DFT results

At the r2SCAN level, the (11-20) surface of Al5N2P2As (R3m) (7.1 Å film) shows a valence band maximum below the vacuum level of 5.46 eV. According to optB88-vdW, a nanosheet of BiSbTe₃ (P2/m, no. 10) (1L) has a valence band maximum below the vacuum level of 5.35 eV. According to MACE-MPA-0+D3(BJ) (machine-learned potential), Li₂CdGeO₄ (C222₁, no. 20) has an isotropic shear modulus μ (Hill approximation) of 30.04 GPa and an E_Hill of 79.98 GPa. At the PBE level, Se(Mg)[0] in MgCdSe₂ (R3m, no. 160) (28-atom cell, μi = μi(pure element)) shows a defect formation energy of 3.96 eV. At the PBE0 level, SnSi₃C₄ (P3m1, no. 156) (at a (0001) biaxial strain of +1.5%, indices referred to the ordered structure's axes) shows a computed largest Eg near the Fermi energy of 2.854 eV and a computed HOMO-LUMO gap of 2.854 eV. At the PET-MAD-S 1.6 (machine-learned potential) level, Th₂SiGe (Pmc2₁, no. 26) (remark: without LO-TO splitting) shows a highest Γ-point phonon frequency of 282 cm-1. According to PBEsol, N(O) (site 1 of 2) in GaAlO₃ (R32, no. 155) (1-in-24 replacement) has a cell length a of 4.909 angstrom, a c of 13.23 angstrom, an average distance from the dopant site to its 4 nearest neighbors of 1.978 angstrom and a volumetric strain based on volume per atom of 0.549 %. According to SCAN, the (010) surface of In3PAsSb (Cm) (8.7 Å film) has a computed Eg (direct) of 1.134 eV. According to rev-vdW-DF2, a nanosheet of alpha-molybdenum(IV) telluride (1L) has a me* of 0.58 mₑ. According to r²SCAN+rVV10, V(Be)[0] (site 2 of 3) in Be₃Ti (C2/m, no. 12) (simulation box of 36 atoms) has a DOS near EF (about ±0.4 eV) of 0.370 states/eV per atom, a spin polarisation of the electronic states near the Fermi level of 1.77 %, a total magnetization of the cell of 7.569 μB and a maximum spin magnetic moment on a single atom of 0.761 μB. According to PET-OMat-S (machine-learned potential), the (010) surface of Ti3MoN2 (Imm2) (4.2 Å film) has a surface energy per unit area of 1.78 J/m2. According to r²SCAN+D4, the (10-10) surface of Cd3MgZn2O6 (P31m) (10.1 Å film) (remark: doubtful: it includes the strain energy of another functional's geometry) has a surface energy per unit area of 0.94 J/m2. At the PBE level, Cs2MnHF5 (I4mm) (remark: doubtful) shows a me* of 5.80 mₑ. At the PBEsol level, lithium gallium sulfide(101̄0) surface (P3̄m1, no. 164) (d_slab = 15.3 Å) shows a valence band maximum below the vacuum level of 6.30 eV. According to LDA, As(Se) in SnSSe (P6₃mc, no. 186) (ε_biaxial = +0.75%, strain plane (0001) in the ordered-cell basis, doping level 1/8) (remark: doubtful: the moment doesn't fit the electron count, so bands are partly filled on this k-mesh) has a total magnetization of the cell of 0.715 μB and a maximum spin magnetic moment on a single atom of 0.120 μB. According to PBE, VPtNi(010) surface (Imm2, no. 44) (d_slab = 5.5 Å) has a mean NN distance of 2.516 angstrom, a z_max − z_min of the slab's atomic positions of 3.693 angstrom and a minimum atomic pair distance r_min of 2.493 angstrom. At the PET-OMat-S (machine-learned potential) level, TaNb₂C₃(001) surface (I4/mmm, no. 139) (d_slab = 13.5 Å) shows a surface energy per unit area of 1.22 J/m2. At the PBEsol level, HfTa₂C₃(001) surface (Immm, no. 71) (d_slab = 4.8 Å) shows a DOS near EF (about ±0.2 eV) of 0.665 states/eV per atom. According to PBEsol, TlInHfZrO₆ (Cm, no. 8) has a me* of 0.77 mₑ. According to SevenNet-l3i5 (machine-learned potential), Ge(As) (site 1 of 4) in Ga₃PAs₂ (Cm, no. 8) (1-in-8 replacement) has a substitution energy E_sub of 0.82 eV. At the PBEsol level, Ge(N) (next to 6 Y) in Y₃AlN₄ (R3̄m, no. 166) (1-in-16 replacement) shows a computed HOMO-LUMO gap of 0.000 eV. According to PET-MAD-S 1.6 (machine-learned potential), Fᵢ[0] in Mo₃ReS₇Te (P3m1, no. 156) (36-atom cell, μi = μi(pure element)) (remark: doubtful: it includes the strain energy of another functional's geometry) has a defect formation energy of -2.30 eV. According to PBE, CdMg2ZnO4 (Amm2) (remark: doubtful: it includes the strain energy of another functional's geometry) has a ΔHf of -1.86 eV atom⁻¹. According to PBEsol, Ti₂TaNbRu₄ (P4/mmm, no. 123) has a DOS near EF (about ±0.4 eV) of 0.793 states/eV per atom.